First-principles data

We ran r2SCAN ΔSCF on r2SCAN+rVV10 geometries on a surface Ru atom (bonded to 6 Al and 4 Ru, and to Br of the adsorbate; 0.1 Å above the adsorbate-free surface's top heavy atom; one of 2 alike) beside reacted HBr (split into Br (on Al and Ru) and H (on Ru)) on bare RuAl(110) surface (at a coverage of 1.00/nm²) (remark: its lab check passed, but had no case like this; other products may be lower) and found that its Ru 3d5/2 binding energy shift relative to the substrate peak is 0.03 eV, its Ru 3d5/2 core-level shift excluding final-state screening, relative to the same line of the substrate is 0.16 eV and its final-state contribution to the Ru 3d5/2 core-level shift relative to the substrate peak is -0.13 eV.